trigonal Ta2Rh3Zn in P-3m1
functional: r2SCAN meta-GGA
bandgap calculated with spin–orbit coupling (SOC): 0.00 eV